{"formula": "As3 Cu1 Ge2", "sg": "Cc", "case": "compare: mixture", "xc": "RPBE against the same mixture relaxed again", "ΔE_RPBE vs. competing-phase mixture [meV per atom]": 27}
{"formula": "Zr2CuSb3", "sg": "P-4m2", "case": "compare: mixture", "xc": "RPBE against the same mixture relaxed again", "ΔE_RPBE vs. competing-phase mixture [meV per atom]": 48}
{"formula": "C3 Si1 Zr4", "sg": "P6₃/mmc", "case": "compare: mixture", "xc": "RPBE against the same mixture relaxed again", "ΔE_RPBE vs. competing-phase mixture [meV per atom]": 38}
{"formula": "N1 P1 V3", "sg": "Cmcm", "case": "compare: mixture", "xc": "RPBE against the same mixture relaxed again", "ΔE_RPBE vs. competing-phase mixture [meV per atom]": 5}